Sc₄Ag₃In [#166] / DFT (r2SCAN) / reflectance (λ = 450 nm) 43 % / reflectance (λ = 550 nm) 43 % / reflectance (λ = 633 nm) 43 % / reflectance (λ = 650 nm) 43 %